{"formula": "HfO4Zr", "sg": "Pc", "case": "H–vacancy defect pair (H_{i}–V_{O}), on the O sublattice with 2 Hf and 1 Zr neighbours, average bond length 2.11 Å, total magnetization 0 μB for q = +3 and 1 μB for q = +2", "xc": "DD-r2SCAN", "remark": "one charge is never the lowest (negative U); the pair isn't bound at some charges; such barriers missed their lab check, and real ones can be far lower", "Marcus capture barrier (electron capture at charge +3) [eV]": 0.22}